Calculated properties

[PBEsol on HSE06 geometries] zinc-blende SiGe, N_Si defect, an ordered alloy, charge 0, spin 1/2, about Td symmetry, nucleus: Si with 4 Ge at 2.39 to 2.44 Å, 2.44 Å from the atom with the most spin, mean of 12 alike: net spin on the atom (in its Voronoi cell) = 0.016 electrons
[r²SCAN] β-Si3N4 in P63/m, P on Si's site next to interstitial H, in its lowest form at each charge (remark: the pair may not be bound; not checked against measurements): relaxation volume (charge +2, Fermi level at the valence band top) = -0.5 Å³, relaxation volume (charge +2, Fermi level at the conduction band bottom) = 4.1 Å³, slope of the formation energy with tensile biaxial strain in the (001) plane (charge +2, Fermi level at the valence band top) = -25 meV/%, slope of the formation energy with tensile strain under uniaxial stress along [100] (charge +2, Fermi level at the valence band top, minimum over orientations) = -18 meV/%, slope of the formation energy with tensile strain under uniaxial stress along [100] (charge +2, Fermi level at the valence band top, maximum over orientations) = 0 meV/%
[HISS + transition-state theory with r2SCAN prefactors] oxygen vacancy in amorphous In–Ga–Zn–O (In:Ga:Zn = 3:2:1), number of atoms: 174, sample index: 5 (remark: a learned potential made the glass; not checked against measurements): log10 of the defect's diffusivity in cm²/s (charge +2, at 100 °C) = -19.2, log10 of the defect's diffusivity in cm²/s (charge +2, at 200 °C) = -15.5, log10 of the defect's diffusivity in cm²/s (charge +2, at 300 °C) = -13.0, log10 of the defect's diffusivity in cm²/s (charge +2, at 400 °C) = -11.3
[RPBE on r2SCAN+rVV10 geometries] Sb single atom + V_Se(top) + V_Se(bottom), same column, in free-standing 1H-MoSe2 monolayer (remark: not checked against measurements; leaving the opening costs more): barrier to pass through the sheet from where it lands = 2.30 eV
[PBEsol ΔSCF on r2SCAN+rVV10 geometries] a-Al2O3 with OH coverage of 7.2 nm⁻², Al atom (bonded to 2 C and Cl, and to O of the surface) of intact adsorbed AlMe2Cl, surface coverage 0.90 nm⁻² (remark: its lab check passed, but had no case like this; one small patch, and a learned potential made the glass; the surface is metastable, as it has a lower form; its calibration, in a metal, may not carry over; a bond of the surface opens): core-level Al 2p3/2 binding energy (from the vacuum level of the adsorbate-free surface, calibrated to one measured line) = 78.32 eV
[PBEsol on HSE06 geometries] α-gallium mononitride, F_i defect, charge 0, spin 1/2, about Cs symmetry, nucleus: Ga with 4 N at 1.93 to 1.95 Å, 4.1 Å from the atom with the most spin, mean of 2 alike (remark: this charge is never the stable one; the sign means little, as η is near 1): quadrupole coupling eQVzz/h of ⁶⁹Ga = -1.35 MHz
[transition-state theory on rev-vdW-DF2//r2SCAN+rVV10] clean (0001) facet of Ru, reaction AlMe2(OiPr) → AlMe(OiPr)* + Me* (AlMe2(OiPr) = isopropoxodimethylaluminium) at a full inhibitor layer of bis(dimethylamino)dimethylsilane (bound by SiMe2(NMe2)2 → SiC6H17N2* + ½ H2; 1.9 per nm²), lateral cell area 1.57 nm², under 10 Pa of gas (remark: not checked against measurements; from a constrained structure, not a true saddle; the inhibitors move aside, over an unknown barrier; the top may be a constrained point on the way into the layer; with estimated vibrations): Arrhenius activation energy of the reaction from the adsorbed state (250 °C) = 0.80 eV, log10 of the rate constant of the reaction from the adsorbed state in s⁻¹ (250 °C) = 5.4, log10 of the reverse rate constant in s⁻¹ (250 °C) = 7.4, log10 of the forward rate per site in s⁻¹, ignoring the reverse reaction (250 °C) = 0.0
[rev-vdW-DF2] clean Ag(111) single-crystal surface, ordered monolayer of the thiol C6H6S (R-SH → RS* + ½ H2, R = phenyl), packing density 3.97 molecules/nm², 2 per supercell (remark: this kind of calculation missed its lab check; without the metal adatoms that real thiolates bind): monolayer thickness (from the uncoated surface's top atom to the molecules', not counting H) = 5.4 Å